Calculated properties

Crystal; Symmetry; Method; Remark; Formation energy [eV/atom]
Ba3Lu2O6; I4/mmm; vdW-DF-C09; doubtful: it includes the strain energy of another functional's geometry; -3.34